First-principles data

LiCuVF6 (space group P312) | OFR2 | density of electronic states g(E) within roughly 0.2 eV on either side of the Fermi level: 0.386 states/eV per atom | spin polarization around the Fermi energy: 100 % | maximum site-projected spin moment: 1.499 Bohr magnetons
Nb2Ir3Ru3 (space group P-3m1) | r2SCAN meta-GGA | a-axis length: 5.530 Å | unit-cell edge length c: 8.863 Å | calculated density: 15.08 g/cc | average nearest-neighbor distance: 2.712 Å
C15 ZrMo2 (space group Fd-3m) | EAM (force field) (remark: without LO-TO splitting) | ω_max(Γ): 312 cm-1
Mo4Nb (space group I4/m) | DFT (PBEsol) | average volume per atom: 16 Å³ per atom
K4Au2PBi (space group Amm2), +2% uniaxial deformation along [100], cell otherwise fixed | LAK | electron effective mass m*: 0.46 m_0
Sr5Cu (space group P4/mmm) | r²SCAN+D3(BJ)-ATM | ΔE_f: 0.1 eV/atom
RaMnTeO6 (space group P312), at 6 GPa | BEEF-vdW | magnetization M: 0.3 μB per atom
Lu3Ru2Zn4 (space group C2/m), fixed La3Ru2Zn4 cell | r2SCAN meta-GGA | B_0: 27 GPa